DFT results

rev-vdW-DF2 run on hydrogen interstitial in the subsurface region of Ru(10-10), H: 1.4 at./nm², strongest-binding site 2.15–4.3 Å deep (remark: this method missed its lab check on pure metals) finished: E_abs = E(host + H) − E(host) − ½ E(H₂, gas) = 0.39 eV, E − E(H on surface) = 0.96 eV
rev-vdW-DF2 run on boron interstitial in the subsurface region of Ta(110), 1.6 B/nm², most stable site at depth ≤ 2.15 Å (remark: this method missed its lab check on pure metals) finished: incorporation energy of B with μ_B = E(BH₃) − 3/2 E(H₂) (gas-phase molecules, negative when exothermic) = -1.14 eV, E − E(B on surface) = -0.07 eV
BEEF-vdW on rescaled rev-vdW-DF2 geometries run on subsurface H interstitial in CoSi₂(110) (Co/Si termination), H: 1.2 at./nm², strongest-binding site 2.15–4.3 Å deep (remark: the same calculation in rev-vdW-DF2 missed its lab check on pure metals) finished: E_abs = E(host + H) − E(host) − ½ E(H₂, gas) = 0.95 eV, E − E(H on surface) = 1.05 eV
rev-vdW-DF2 run on subsurface chlorine occupying an interstitial position in Si-terminated NiSi₂(111), Cl: 2.0 at./nm², strongest-binding site 2.58–5.16 Å deep (remark: this method missed its lab check on pure metals; a whole plane shifted sideways, so it may depend on the slab's size) finished: absorption energy E_abs of Cl referenced to HCl(g) − 1/2 H₂(g) (negative when exothermic) = 5.09 eV, E − E(Cl on surface) = 6.39 eV
BEEF-vdW on rescaled rev-vdW-DF2 geometries run on oxygen interstitial in the subsurface region of Ir(111), O: 1.7 at./nm², strongest-binding site 2.15–4.3 Å deep (remark: the same calculation in rev-vdW-DF2 missed its lab check on pure metals) finished: O absorption energy relative to H₂O(g) − H₂(g) (negative if exothermic) = 4.62 eV, E − E(O on surface) = 4.00 eV
rev-vdW-DF2 run on subsurface C interstitial in Al₃Sc(111) (Al/Sc termination), C: 1.1 at./nm², strongest-binding site 2.15–4.3 Å deep (remark: this method missed its lab check on pure metals; run without spin, though it may be magnetic) finished: C absorption energy relative to CH₄(g) − 2 H₂(g) (negative if exothermic) = 1.62 eV, E − E(C on surface) = -0.23 eV
rev-vdW-DF2 run on subsurface interstitial O under the Al-terminated Al3Ta(110) surface, 1.4 O atoms/nm², most stable site 2.15 to 4.3 Å deep (remark: this method missed its lab check on pure metals) finished: O absorption energy relative to H₂O(g) − H₂(g) (negative if exothermic) = 0.48 eV, E − E(O on surface) = 2.11 eV
rev-vdW-DF2 run on subsurface interstitial N under the Si-terminated hexagonal MoSi2(10-11) surface, 1.4 N/nm², most stable site at depth ≤ 2.15 Å (remark: this method missed its lab check on pure metals) finished: incorporation energy of N with μ_N = E(NH₃) − 3/2 E(H₂) (gas-phase molecules, negative when exothermic) = 1.35 eV, E − E(N on surface) = 1.03 eV
rev-vdW-DF2 run on nitrogen interstitial in the subsurface region of Mo(110), 1.8 N/nm², most stable site at depth ≤ 2.15 Å (remark: this method missed its lab check on pure metals) finished: incorporation energy of N with μ_N = E(NH₃) − 3/2 E(H₂) (gas-phase molecules, negative when exothermic) = 0.66 eV, E − E(N on surface) = 1.66 eV
RPBE on rescaled rev-vdW-DF2 geometries run on fluorine interstitial in the subsurface region of Cu(111), 2.0 F/nm², most stable site at depth ≤ 2.15 Å (remark: the same calculation in rev-vdW-DF2 missed its lab check on pure metals) finished: absorption energy E_abs of F referenced to HF(g) − 1/2 H₂(g) (negative when exothermic) = 2.61 eV, E − E(F on surface) = 2.67 eV
r²SCAN+rVV10 on rescaled rev-vdW-DF2 geometries run on subsurface carbon occupying an interstitial position in Si-terminated PtSi(011), axes b < a < c, 1.3 C atoms/nm², most stable site up to 2.37 Å deep (remark: the same calculation in rev-vdW-DF2 missed its lab check on pure metals; a host atom moved far off its site) finished: C absorption energy relative to CH₄(g) − 2 H₂(g) (negative if exothermic) = 4.37 eV, E − E(C on surface) = 0.87 eV
r²SCAN+rVV10 on rescaled rev-vdW-DF2 geometries run on interstitial C in the subsurface of Si-terminated C54-TiSi₂(111), axes a < b < c, 1.5 C atoms/nm², most stable site up to 2.15 Å deep (remark: the same calculation in rev-vdW-DF2 missed its lab check on pure metals; the clean surface is partly reconstructed; a host atom moved far off its site) finished: C absorption energy relative to CH₄(g) − 2 H₂(g) (negative if exothermic) = 2.67 eV
r²SCAN+rVV10 on rescaled rev-vdW-DF2 geometries run on subsurface N interstitial in IrAl(110) (Al/Ir termination), N: 2.0 at./nm², strongest-binding site 2.15–4.3 Å deep (remark: the same calculation in rev-vdW-DF2 missed its lab check on pure metals; a whole plane shifted sideways, so it may depend on the slab's size) finished: incorporation energy of N with μ_N = E(NH₃) − 3/2 E(H₂) (gas-phase molecules, negative when exothermic) = 4.44 eV, E − E(N on surface) = 3.27 eV
BEEF-vdW on rescaled rev-vdW-DF2 geometries run on subsurface interstitial S under the Ni/Si-terminated NiSi(111) surface, axes b < a < c, 1.3 S atoms/nm², most stable site 2.15 to 4.3 Å deep (remark: the same calculation in rev-vdW-DF2 missed its lab check on pure metals; a host atom moved far off its site; metastable, as a structure with a displaced host atom lies over 1 eV lower) finished: S absorption energy relative to H₂S(g) − H₂(g) (negative if exothermic) = 3.09 eV, E − E(S on surface) = 4.33 eV
BEEF-vdW on rescaled rev-vdW-DF2 geometries run on subsurface interstitial O under the Si-terminated Mo3Si(110) surface, 1.5 O atoms/nm², most stable site 2.15 to 4.3 Å deep (remark: the same calculation in rev-vdW-DF2 missed its lab check on pure metals) finished: O absorption energy relative to H₂O(g) − H₂(g) (negative if exothermic) = 2.61 eV, E − E(O on surface) = 3.15 eV
r²SCAN+rVV10 on rescaled rev-vdW-DF2 geometries run on silicon interstitial in the subsurface region of Rh(111), Si: 1.8 at./nm², strongest-binding site 2.15–4.3 Å deep (remark: the same calculation in rev-vdW-DF2 missed its lab check on pure metals; the slab may have a lower magnetic state; metastable, as a structure with a displaced host atom lies lower) finished: absorption energy (Si taken from solid Si, negative if exothermic) = 1.60 eV, E − E(Si on surface) = 2.92 eV
RPBE on rescaled rev-vdW-DF2 geometries run on subsurface sulfur occupying an interstitial position in Al-terminated RuAl(100), 1.4 S/nm², most stable site at depth ≤ 2.15 Å (remark: the same calculation in rev-vdW-DF2 missed its lab check on pure metals; a host atom moved far off its site; metastable, as a structure with a displaced host atom lies over 1 eV lower) finished: S absorption energy relative to H₂S(g) − H₂(g) (negative if exothermic) = 2.77 eV, E − E(S on surface) = 4.20 eV
BEEF-vdW on rescaled rev-vdW-DF2 geometries run on subsurface interstitial O under the Al-terminated Al3Ti(110) surface, 1.4 O atoms/nm², most stable site 2.15 to 5 Å deep (remark: the same calculation in rev-vdW-DF2 missed its lab check on pure metals) finished: O absorption energy relative to H₂O(g) − H₂(g) (negative if exothermic) = -0.07 eV, E − E(O on surface) = 1.80 eV
BEEF-vdW on rescaled rev-vdW-DF2 geometries run on subsurface O interstitial in NiAl(110) (Al/Ni termination), O: 1.4 at./nm², strongest-binding site 2.15–4.3 Å deep (remark: the same calculation in rev-vdW-DF2 missed its lab check on pure metals) finished: O absorption energy relative to H₂O(g) − H₂(g) (negative if exothermic) = 1.50 eV, E − E(O on surface) = 2.26 eV
r²SCAN+rVV10 on rescaled rev-vdW-DF2 geometries run on subsurface interstitial O under the Si-terminated tetragonal WSi2(112) surface, 1.2 O atoms/nm², most stable site up to 2.15 Å deep (remark: the same calculation in rev-vdW-DF2 missed its lab check on pure metals; a host atom moved far off its site) finished: O absorption energy relative to H₂O(g) − H₂(g) (negative if exothermic) = 1.98 eV, E − E(O on surface) = 3.14 eV